Crystal & Space group & System & Functional & Remark & Result \\
\hline
sapphire (Al2O3) & - & Co_i center, charge +2, spin 3/2, about Ci symmetry, nucleus: Al with 6 O at 1.82 to 1.99 Å and 1 Co at 2.25 Å, 2.25 Å from the atom with the most spin, mean of 2 alike & r2SCAN on HSE06 geometries & - & ²⁷Al quadrupolar coupling constant -2.54 MHz; net unpaired spin inside the atomic Voronoi polyhedron -0.009 electrons \\
layered hexagonal ZnO doped with 25 cat% Be, held flat & - & εxx = εyy = -3% referred to the wurtzite phase's (0001) plane, one SQS realization, Zn36Be12O48 & r2SCAN+rVV10 & not checked against measurements & relative energy (wurtzite film = 0) 301.1 meV per formula unit \\
charge-compensated Y-doped tetragonal ZrO2 (P42/nmc) with Y on 12.5% of cation sites and vacancies on 3.12% of O sites & - & epitaxially strained to the (001) plane of the polar phase at 0% biaxial strain, in its own lowest-energy orientation, single Zr28Y4O62 SQS & DFT-r2SCAN & the same calculation in r2SCAN+rVV10 missed its lab check; the tetragonal cell is distorted, and is tetragonal only on average; linear only in small fields & average clamped static dielectric constant 39.3; static κ normal to the film at fixed strain, in-plane fourfold axis 48.1; smallest principal component of the clamped static dielectric tensor 24.0; middle eigenvalue of the static dielectric tensor at fixed strain 45.5; largest principal static relative permittivity ε^S 48.2 \\
a-InGaO (In:Ga = 1:2) & - & O atom (bonded to 3 Ga; 3.66 Å from the defect) at an O vacancy (charge +2; the missing O was bonded to 1 In and 2 Ga; nearest metals Ga at 2.1 Å, In at 2.1 Å, Ga at 2.2 Å, Ga at 2.6 Å and Ga at 3.4 Å) & HSE06 on r2SCAN geometries & such values missed their lab check; a learned potential made the glass & C_Q(¹⁷O) 5.85 MHz \\
the reaction Si3H8* → SiH3SiH2SiH2* + H* on Si-terminated TaSi2(10-12) precovered with 6.5 I per nm² & - & 1.53 nm² cell & r2SCAN+rVV10//rev-vdW-DF2 & the same calculation in rev-vdW-DF2 missed its lab check on clean surfaces' barriers; the surface itself rearranges; an adsorbed state may be short-lived; it may split as it lands; the search may have missed a lower arrangement of the layer; the barrier may be far too high, as the top wasn't joined to the reactant; no saddle, as the path falls straight to the products; further bonds break past the saddle & barrier along the proposed path, relative to the adsorbed reactant 1.94 eV \\
Ge(110) surface with each topmost Ge atom bonded to one F atom & - & etch step (*Ge)(*GeF)2GeF + HF(g) → (*GeF)2GeF2 + *GeH (HF breaking the Ge-Ge back bond), 1.36 nm² slab model & r2SCAN+rVV10 & this method missed its lab check on barriers & activation barrier relative to the adsorbed reactants 1.29 eV; ETS (relative to separated reactants) 0.87 eV; Ea,rev 0.96 eV; overall Ea (max. rise from any state to a later state) 1.29 eV \\
monoclinic HfO2 & - & La_Hf-C_O associate, charge 0, spin 1/2, on the O site with 4 Hf at a mean 2.20 Å, about C1 symmetry, nucleus: C with 1 O at 1.40 Å, 3 Hf at 2.13 to 2.49 Å and 1 La at 2.56 Å, part of the defect and with the most spin & DD-PBE0 on HSE06 geometries & - & ¹³C Fermi contact term a 36.8 MHz; dipolar part of the ¹³C hyperfine interaction, (A∥ − A_iso)/2 55.1 MHz; net unpaired spin inside the atomic Voronoi polyhedron 0.590 electrons \\
(101) surface of α-cristobalite SiO2 bearing 2.4 trimethylsiloxy and 2.4 OH groups per square nanometer & - & F atom (in F2Si; bonded to Si; one of 2 alike) of reacted SiF2 (turned into CH3F2Si (with CH3 from the slab, on Si)), θ = 0.61 nm⁻² & r2SCAN ΔSCF on r2SCAN+rVV10 geometries & its lab check passed, but had no case like this; one of several forms of this termination; other products may be lower & F 1s binding energy (referenced to the vacuum level of the adsorbate-free surface, calibrated to one measured line) 691.35 eV \\
tmeda adsorbed on Co/Si-terminated CoSi2(110) & - & tmeda: tetramethylethylenediamine & rev-vdW-DF2 & this method missed its lab check on binding energies & harmonic Gibbs free energy of adsorption at 10 Pa and 200 °C 0.08 eV; harmonic Gibbs free energy of adsorption at 10 Pa and 300 °C 0.39 eV; harmonic Gibbs free energy of adsorption at 10 Pa and 400 °C 0.69 eV \\
N on O's site near the interface of amorphous HfO2 on amorphous InGaZn4O7 & - & 6.5 Å into the amorphous InGaZn4O7 from interface 2, at a site bonded to 1 Ga + 1 In + 2 Zn, Fermi level at the VBM of amorphous InGaZn4O7, against N2 molecules and O2 molecules & HISS & one site in one model; not checked against measurements & ΔHf (q = 0) 4.86 eV; ΔHf (q = -1) 6.93 eV \\
non-crystalline In2O3 & - & O atom (of a hydroxyl; neighbours In at 2.11 Å (which has 6 O), In at 2.24 Å (6 O), In at 2.40 Å (5 O); H at 1.022 Å; 1.02 Å from the defect) at interstitial H (charge -1; as a hydroxyl; nearest metals In at 2.4 Å, In at 2.5 Å, In at 2.7 Å, In at 2.9 Å and In at 2.9 Å) & r2SCAN ΔSCF & a learned potential made the glass; it may ionize in a larger cell; metals trap two of the electrons, and in HSE06 such forms are almost never as stable as charge +1; includes a lasting rearrangement of the glass; without the cell's charged background, about 0.2 eV higher per unit of positive charge & XPS chemical shift ΔEb of the O 1s level relative to its mean in the defect-free film 1.09 eV \\
Zr(NMe2)4 adsorbed on GaN(0001), with OH on three in four of the top Ga atoms and H2O on the rest & - & molecular adsorption, coverage 0.95 nm⁻² & r2SCAN+rVV10 & the slab has an unscreened polarization field; the surface is metastable, as it has a lower form; at best metastable, as a reacted form is lower in r2SCAN+rVV10 & net atoms-in-molecules (Bader) charge on the adsorbate 0.15 e; change in vacuum level on adsorption -0.06 eV \\
Si•(O₂Si) dangling bond near the Si(110)/SiO2 boundary & - & 1.4 Å into the amorphous SiO2 from interface 1, total charge 0, reaction: Si• + NH3 → Si-NH2 + H & HISS + transition-state theory with a kT/h prefactor & one path at one site in one model; the bonds that change differ from those named; the released atom ends up bonded, not free; only one step of a longer route, starting from an intermediate; not checked against measurements & log10 of the reverse-reaction rate per second with zero-point vibrational energy correction, 125 °C 6.1; log10 of the reverse-reaction rate per second with zero-point vibrational energy correction, 400 °C 9.1 \\
ordered Mg0.25Zn0.75Se & P-43m, #215 & Sn_Zn center, ordered structure, atoms exchanged with the bulk elements & r2SCAN with HSE06 band edges & not checked against measurements & midgap formation energy 1.93 eV; defect charge state q (EF at midgap) 1 e \\
the reaction SiH2I2* → SiHI2* + H* on Si-terminated IrSi(011) (axes b < a < c) precovered with 2.5 CH2CHCH2 per nm² & - & 1.57 nm² cell & harmonic transition-state theory on optB88-vdW//rev-vdW-DF2 & the same calculation in rev-vdW-DF2 missed its lab check on clean surfaces' barriers; it may split as it lands & log10 kf(200 °C) in s⁻¹ 9.3; log10 kf(300 °C) in s⁻¹ 9.8; log10 kf(400 °C) in s⁻¹ 10.1 \\
Cl on O's site in amorphous InGaZnO4 (cooled at 270 K/ps) & - & at an O site originally bonded to Ga at 1.84 Å, Zn at 2.05 Å, In at 2.14 Å, Zn at 2.18 Å & DFT-r2SCAN & a learned potential made the glass; not checked against measurements; one site in one model; one of its charges may have a lower form; in a larger cell the conduction band may take its electrons; includes a lasting rearrangement of the glass & (-/+) transition level below the conduction band -0.94 eV \\
anatase TiO2 & I41/amd & Ni on Ti's site, charge -2, spin 1, about D2d symmetry & r2SCAN on HSE06 geometries & - & net spin magnetization summed over all Ni sites 1.67 electrons; net spin magnetization summed over all O sites 0.25 electrons; net spin magnetization summed over all Ti sites 0.08 electrons \\
CdSe & F-43m, #216 & (1 1 1) surface, Cd atom 1.68 Å beneath the outermost atom on one side of a stepped slab, thickness 21.2 Å, in-plane cell 8.67 Å × 8.67 Å, cell angle 60° & DFT-r2SCAN & may depend on the slab's thickness & q_Bader 0.87 e; minimum Cd-Se distance 2.685 Å \\
interfacial Ge dangling bond (Si₂Ge back-bonds) at SiO2 on unstrained Si0.25Ge0.75(001) & - & 0.9 Å into the Si0.25Ge0.75 from interface 1, total charge 0, reaction: Ge• + H2 → Ge-H + H & RPBE & one path at one site in one model; the same calculation in HSE06 missed its lab check & total-energy change from separated reactants to separated products 1.51 eV \\
M-phase (P21/c) HfO2 (001) film with 6 layers of metal ions and vacuum on both sides & - & 2×1 cell, bare, 1 Ba on Hf sites and 1 O vacancy per 53 Å² cell, dopants in the outermost cation layer & r2SCAN+rVV10 & not checked against measurements; includes a lasting rearrangement of the host & average bond-vector change from doping in cation layer 1, counting from the doped side 0.73 Å; average bond-vector change from doping in cation layer 2, counting from the doped side 0.18 Å; average bond-vector change from doping in cation layer 3, counting from the doped side 0.07 Å; average bond-vector change from doping in cation layer 4, counting from the doped side 0.03 Å; average bond-vector change from doping in cation layer 5, counting from the doped side 0.02 Å; average bond-vector change from doping in cation layer 6, counting from the doped side 0.01 Å \\
amorphous In-Ga-Zn oxide (In:Ga:Zn = 1:2:1) & - & O vacancy holding one H (charge 0; as H on metal; the missing O was bonded to 1 In, 1 Ga and 1 Zn; nearest metals Ga at 1.8 Å, Zn at 2.2 Å, In at 2.5 Å, Zn at 3.2 Å and Ga at 3.2 Å) & DFT-HSE06 & not checked against measurements; a learned potential made the glass & energy measured from the midpoint of the two neighbouring charge states' energies (never thermodynamically stable if positive) 0.69 eV \\
atomic H adsorbed on Al/Co-terminated CoAl(110) precovered with 14.3 O per nm² & - & 0.91 nm² cell & rev-vdW-DF2 & the surface itself rearranges; the program warned about an electronic state; the layer rearranges into a lower form than its reference; the layer has a lower arrangement that the search missed; may include a further rebuilding of the surface; the layer is metastable & net QTAIM charge on the adsorbate -0.30 e; adsorption-induced work function shift Δφ 0.05 eV; highest harmonic vibrational frequency of the adsorbate 1418 cm^-1 \\
C adatom on Mo(321) precovered with 9.0 C atoms per nm² & - & lateral cell area: 1.11 nm² & rev-vdW-DF2 & the surface itself rearranges; the search may have missed a lower arrangement of the layer; may include a further rebuilding of the surface & adsorption-induced work function shift Δφ 0.02 eV \\
bare (111)-oriented silver surface & - & ordered monolayer of the sulfonic acid C18H38O3S (R-SO3H → RSO3* + ½ H2, R = octadecyl), coverage 3.97 molecules nm⁻², 2 per surface cell & BEEF-vdW on rev-vdW-DF2 geometries & not checked against measurements & reaction energy per molecule relative to the uncoated surface and gas-phase molecules (negative = favorable) -1.54 eV; work function of the bare surface 4.67 eV \\
Al2O3/4H-SiC(0001) interface & - & O atom (bonded to 4 Al at 1.86 to 2.18 Å; 4.3 Å from the defect's centre; 3.1 Å into the amorphous Al2O3 from the interface at the Si face (0001) of 4H-SiC) at an O vacancy (charge 0; 5.3 Å into the amorphous Al2O3 from the interface at the C face (000-1) of 4H-SiC) in a stack & PBEsol ΔSCF on HSE06 geometries & atoms' shifts narrowly missed their lab check; one small model of the interface & XPS binding-energy shift of O 1s from the same atom's defect-free value 0.92 eV; O 1s core-level shift in the initial-state approximation, with respect to the same atom in the absence of the defect 1.20 eV; final-state contribution to the O 1s core-level shift relative to the same atom without the defect -0.28 eV \\
substitutional Pt replacing one Ti atom at a depth of 4.2 Å beneath the TiN(100) surface & - & - & RPBE on rescaled rev-vdW-DF2 geometries & the same calculation in rev-vdW-DF2 missed its lab check on pure metals & Pt-for-Ti substitution energy vs. solid platinum and titanium 7.14 eV \\
a-InZnO (In:Zn = 1:5) & - & O atom (bonded to 1 In and 3 Zn at 1.99 to 2.12 Å), quenched structure 3, no defects & DFT-r2SCAN & such values missed their lab check; a learned potential made the glass & C_Q(¹⁷O) 2.27 MHz; quadrupole asymmetry parameter η 0.56 \\
monoclinic O2Zr & - & F_i-Y_Zr associate, q = -2 & DFT-r2SCAN & - & Bader effective charge of an individual O atom at a distance of 3.1 Å from the defect center -1.36 e; Bader effective charge of an individual Zr atom at a distance of 3.2 Å from the defect center 2.67 e; Bader effective charge of an individual O atom at a distance of 3.3 Å from the defect center -1.35 e; Bader effective charge of an individual O atom at a distance of 3.4 Å from the defect center -1.34 e; Bader effective charge of an individual O atom at a distance of 3.5 Å from the defect center -1.37 e; Bader effective charge of an individual O atom at a distance of 3.7 Å from the defect center -1.35 e \\
extra O atom at an interstitial site near the amorphous ZrO2/amorphous Al2O3 interface & - & 0.9 Å inward from interface 1 in amorphous Al2O3, bonded to 2 Al + 1 Zr at q = +2 and to 3 Al at q = -2, Fermi level at a-ZrO2 VBM, chemical potentials from O2 molecules & DFT-r2SCAN & one site in one model; its depth differs with its charge; not checked against measurements & ΔHf (q = -1) 2.27 eV \\
bare MgO(100) surface & - & surface O atom (bonded to 5 Mg, and to Si of the adsorbate; 0.1 Å above the adsorbate-free surface's top heavy atom) beside intact adsorbed SiH2(NEt2)2, θ = 0.57 nm⁻² & r2SCAN on r2SCAN+rVV10 geometries & - & ground-state partial charge on O from Bader analysis -1.70 e; Bader charge on core-ionised O, counting the hole's positive charge -0.99 e \\
NV & P-6m2, #187 & solute Na atoms, element-rich limits at μi = μi(pure element) or where a vacancy formation energy reaches zero, other compounds neglected & DFT-r2SCAN & not checked against measurements; a structure wasn't relaxed in its final electronic state; this route is in doubt & activation energy for interstitial diffusion at equilibrium under V-rich conditions, referenced to the most stable site 6.93 eV; activation energy for interstitial diffusion at equilibrium under N-rich conditions, referenced to the most stable site 9.64 eV \\
an extra Ru atom in amorphous WO3 & - & charge 0, mean over cells' lowest sites & DD-PBE0 on r2SCAN geometries & not checked against measurements; a learned potential made the glass; charge or spin leaves the guest in some cells; the glass settled further in some cells & formation energy with μ_Ru set to the energy of an isolated Ru atom -3.39 eV \\